{"compound": "C12H8N2O4Se", "space_group": "C2/c", "method": "r2SCAN+rVV10", "heat of formation [eV atom⁻¹]": 0.0}
{"compound": "In₂Pd₃Ti₂", "space_group": "R3̄m", "method": "DFT-r2SCAN", "heat of formation [eV atom⁻¹]": -0.5}
{"compound": "Pb₄AsPCl₂", "space_group": "P2/m", "method": "r2SCAN+rVV10", "heat of formation [eV atom⁻¹]": -0.6}
{"compound": "Zr₃Mn₂Se₈", "space_group": "C2/m", "method": "r2SCAN+rVV10", "heat of formation [eV atom⁻¹]": -1.3}